Computed values

When the aqueous reaction H2O2 + H16OSi10 (SMILES O[SiH]1[SiH]2[SiH2][SiH]3[SiH2][SiH]([SiH2]2)[SiH2][SiH]1[SiH2]3) → H2O + H16O2Si10 (SMILES O[Si]1(O)[SiH]2[SiH2][SiH]3[SiH2][SiH]([SiH2]2)[SiH2][SiH]1[SiH2]3) (1 molar in pure water, molecules treated as undissociated, explicit solvent omitted) is calculated with ωB97M-V/C-PCM//B3LYP-D4 (remark: checked against only a few measurements), the Gibbs free energy of reaction at 25 °C is -430.0 kJ/mol.
We ran DFT-r2SCAN on Ni_Ga at an (a+c)-type threading mixed dislocation in GaN (gallium nitride) in P6₃mc, #186 (Burgers vector b = 1/3⟨11-23⟩, ξ ∥ [0001], glide plane (11̄00), most stable core structure found, defect spacing of 10.4 Å along the dislocation line) and found that its nearest-neighbor distance of Ni at the dislocation core, charge state 0 is 1.77 Å, its Löwdin charge on Ni at the dislocation core in charge state 0 is 1.14 e, its Hirshfeld moment on the Ni atom at the dislocation core (q = 0) is 0.75 Bohr magnetons, its distance of the lowest-energy site from the dislocation core centre, charge state 0 is 4.5 Å and its excess Voronoi volume of its most stable site in the clean dislocation core, for charge state 0 is 8.5 %.
We ran optB88-vdW//r2SCAN+rVV10 on tetrakis(dimethylamido)hafnium adsorbed on a full inhibitor layer of butanethiol (bound by BuSH → C4H9S* + ½ H2; 6.1 per nm²), less one molecule per cell, on bare (111) face of copper (surface cell area 1.48 nm²) (remark: not checked against measurements) and found that its molecular ΔE_ads (negative for binding) is -0.94 eV.
We ran RPBE ΔSCF on r2SCAN+rVV10 geometries on an N atom (in C2H6N; bonded to 2 C, and to Al of the surface) of the adsorbed product of the step Hf(NMe2)4 → Hf(NMe2)3* + NMe2* on bare Al(111) (coverage 0.91 per nm²) (remark: its lab check passed, but had no case like this; the product may have lower forms) and found that its N 1s core-level binding energy (CLBE, Fermi-level reference, aligned to one measured peak) is 397.65 eV.
We ran HISS on hydrogen interstitial (H_i) in amorphous In-Ga oxide with In:Ga = 2:1 (mean across sites) (remark: a learned potential made the glass; not checked against measurements; leaves out levels buried in the valence band, so may be too shallow; some of its traps are shallow in r2SCAN, and may ionise in a larger cell) and found that its filled Kohn-Sham defect level relative to the conduction band minimum (charge -1, as a hydroxyl beside two trapped electrons) is -1.29 eV.
When one Rh interstitial in organosilicate glass (SiCOH) with one CH3 per Si (defect charge 0, ensemble average over cells) is calculated with r2SCAN+rVV10 on r2SCAN geometries (remark: not checked against measurements; the glass is a bond-switching model), the energy barrier to migrate 10 Å from the most stable site is 1.34 eV.
We ran HSE06 on r2SCAN+rVV10 geometries on antipolar o-ZrO₂ (Pbca) containing 3.12% La and 3.12% Y on a cation basis plus compensating V_O on 1.56% of the O sublattice (0 GPa, Zr₃₀LaYO₆₃ quasirandom supercell, single configuration) (remark: not checked against measurements) and found that its energy referenced to the polar Pca21 structure is -6.6 meV per formula unit.
When gaseous Sb(NH2)3⁺ (doublet, cation of: triamidoantimony) is calculated with ωB97X-D3(BJ), the Hirshfeld atomic charge of Sb is 0.77 e, the net charge of each amido ligand from Hirshfeld population analysis is 0.08 e, the integrated spin density on the Sb atom (Hirshfeld partitioning) is 0.34 and the ρ_spin(Hirshfeld) per NH₂ ligand is 0.22.
We ran transition-state theory on r2SCAN+rVV10 on the reaction SiH2Cl* → SiH* + HCl(g) (elimination from an adsorbed fragment; the group's Cl leaves with one of its own H atoms) at two bonded surface atoms (Si-SiH2Cl and Si-H) on otherwise hydrogen-covered silicon (110) surface (1.25 nm² supercell) (remark: not checked against measurements; the products lie above the transition state) and found that its log10 k (k in s⁻¹) at 400 °C is -6.5, its log10 k (k in s⁻¹) at 600 °C is -1.9, its log10 k (k in s⁻¹) at 800 °C is 1.0 and its log10 k (k in s⁻¹) at 1000 °C is 3.0.
When interstitial lithium (Liᵢ) in quartz-type germanium dioxide is calculated with DD-RSH-CAM (remark: a lower state may be missing; a further charge may be stable; this method missed its lab check), the maximum stable charge state is 1 e and the q_min (lowest stable charge state) is 0.00 e.
We ran DFT-HSE06 on interstitial hydrogen (Hᵢ) in alpha-quartz silica (charge 0, spin 1/2, about C2 symmetry, nucleus: O with 2 Si at 1.61 to 1.62 Å, 2.42 Å from the atom with the most spin, mean of 2 alike) (remark: this charge is never the stable one) and found that its ¹⁷O HFC principal value Aii (lowest in magnitude) is -4.40 MHz, its intermediate-magnitude principal value of the ¹⁷O hyperfine tensor is -4.44 MHz, its ¹⁷O A-tensor eigenvalue of largest magnitude is -18.7 MHz and its core contribution to the ¹⁷O Fermi contact term is 3.48 MHz.
We ran r2SCAN on HSE06 geometries on interstitial O in wurtzite AlN in P63mc (charge -1, spin 1/2, about Cs symmetry) (remark: this charge is never the stable one) and found that its total spin population on the Al atoms is 0.03 electrons, its total spin population on the N atoms is 0.73 electrons and its total spin population on the O atoms is 0.24 electrons.
We ran DFT-HSE06 on Pd₅HgP in P4/mmm, #123 (geometry optimized at the r²SCAN level) and found that its (ρ₀λ)_a, constant mean free path is 15.0 ×10⁻¹⁶ Ω m², its ρ₀λ product along c (constant mean free path approximation) is 13.6 ×10⁻¹⁶ Ω m² and its ρλ product (constant mean free path, from the direction-averaged conductivity) is 14.5 ×10⁻¹⁶ Ω m².
When the gas-phase protolysis Ru(C2H5)Cp(CO)2 + CH3CH(CH3)OH → Ru(CH3CH(CH3)O)Cp(CO)2 + C2H6 is calculated with ωB97X-D3(BJ), the length of the reacting Ru–C bond in the first reactant is 2.13 Å, the Mayer bond index for the Ru-C bond that reacts in the first reactant is 0.91, the q_Hirshfeld(Ru) in the first reactant is 0.33 e, the length of the hydrogen–oxygen bond that reacts in the second reactant is 0.96 Å and the H–O Mayer bond order in the second reactant (reacting bond) is 0.98.
When SiH₄ on Ir(111) with 7.8 preadsorbed Si atoms per nm² (supercell area of 1.03 nm²) is calculated with rev-vdW-DF2, the net Bader charge of the adsorbate is -0.03 e, the work function change upon adsorption, ΔΦ is -0.04 eV and the highest unscaled harmonic adsorbate frequency ω_max is 2171 cm-1.
We ran rev-vdW-DF2 on F in place of one Si atom in the top plane of the Si-terminated hexagonal MoSi2(10-11) surface (fluorine relaxes away from the ideal site) (remark: this method missed its lab check on pure metals; metastable, as the impurity lies lower away from the site) and found that its substitution energy of F for Si (F referenced to gas-phase HF minus ½ H₂, Si to solid Si) is 0.39 eV and its E_seg (vs. equivalent site 4.5 Å deep, negative when this site is preferred) is -2.82 eV.
When an O atom (bonded to 2 In and 1 Zn; 2.88 Å from the defect) at interstitial H (charge +1; as a hydroxyl; nearest metals Zn at 2.5 Å, Zn at 2.5 Å, In at 2.8 Å, Zn at 3.4 Å and In at 3.5 Å) in low-density non-crystalline InGaZnO₄ (mass density 5.53 g/cm³) is calculated with DFT-r2SCAN (remark: such values missed their lab check; a learned potential made the glass), the oxygen-17 quadrupolar coupling C_Q is 4.96 MHz and the asymmetry ηQ of the quadrupole coupling tensor is 0.41.
When a free-standing (0001) nanofilm (thickness 2.97 nm) of Co (cobalt) in P6₃/mmc, #194 (15 ML, T = 300 K, I ∥ [112̄0], atomic-sphere projection) is calculated with DFT-PBEsol, the layer-resolved ballistic conductance fraction (layer 7 from the top) is 6.6 % and the layer-resolved ballistic conductance fraction (layer 8 from the top) is 6.6 %.
We ran PBEsol ΔSCF on HSE06 geometries on an O atom (bonded to 2 Al at 1.77 to 1.79 Å and 2 In at 2.23 to 2.46 Å; 4.4 Å from the defect's centre; at the interface) at an O vacancy (charge +2; 1.2 Å into the amorphous Al2O3 from the interface) in a stack of a-Al₂O₃/bixbyite In₂O₃(001) (remark: atoms' shifts narrowly missed their lab check; one small model of the interface) and found that its final-state (screening) part of the O 1s shift (relative to the mean line inside the bixbyite In2O3 without the defect) is 0.91 eV.
When a silicon-site vacancy neighboring an oxygen-on-nitrogen antisite (V_Si–O_N) in sinoite (disilicon dinitride oxide) (charge -2, spin 1/2, about C1 symmetry, nucleus: O with 2 Si at 1.63 to 1.67 Å, 2.63 Å from the atom with the most spin) is calculated with r2SCAN on HSE06 geometries (remark: in a test radical the isotropic part was over 25% off the all-electron value), the isotropic ¹⁷O hyperfine constant A_iso is -2.34 MHz and the anisotropic part b of the ¹⁷O hyperfine interaction (A∥ = a_iso + 2b) is -2.19 MHz.
We ran ωB97M-V//ωB97X-D3(BJ) on the gas-phase ion-pair formation e⁻ + HfCl(NMe2)3 → HfCl(NMe2)2⁺ + NMe2⁻ + e⁻ (remark: not checked against measurements) and found that its 0 K thermochemical threshold energy is 9.73 eV.
When an N atom (bonded to 2 H and C, and to Hf of the surface; donating an H bond to O) of intact adsorbed BuNH2 on hydroxylated monoclinic HfO₂(1̄11) surface (2.3 terminal OH/nm², 2.3 bridging OH/nm²) (adsorbed at a surface density of 0.76 × 10¹⁴ per cm²) is calculated with PBEsol ΔSCF on r2SCAN+rVV10 geometries (remark: its lab check passed, but had no case like this), the N 1s XPS binding energy referred to the vacuum level of the surface before adsorption and calibrated to a single measured peak is 404.55 eV.
When a Zn atom (neighbours O at 2.02, 2.02, 2.08, 2.10 and 2.12 Å; nearest metal Ga at 2.90 Å; 4.94 Å from the defect) at an O vacancy (charge +1; the missing O was bonded to 2 Ga and 1 Zn; nearest metals Ga at 1.6 Å, Ga at 1.8 Å, Zn at 2.5 Å, Ga at 3.0 Å and Zn at 3.3 Å) in Ga-Zn-O in the amorphous phase (Ga:Zn at. ratio 1:1) is calculated with HSE06 on r2SCAN geometries (remark: a learned potential made the glass; this form is never the stable one in HSE06), the local s spin magnetization inside the PAW sphere is 0.002 electrons, the p spin population ρp inside the atom's PAW sphere is 0.002 electrons and the local d spin magnetization in the PAW sphere is 0.002 electrons.
We ran r2SCAN on r2SCAN+rVV10 geometries on a surface Mo atom (bonded to 10 Mo, and to N of the adsorbate; level with the adsorbate-free surface's top heavy atom; one of 2 alike) beside reacted NF3 (split into N (on Mo) and 3 × F (on Mo)) on bare Mo(110) (coverage 0.89 per nm²) (remark: other products may be lower) and found that its net Bader charge of the molybdenum atom in the ground state is 0.41 e, its Q_Bader of Mo (final state, incl. core-hole charge) is -0.04 e and its initial-state ΔBE(Mo 3d5/2) range across like atoms (max − min) is 0.06 eV.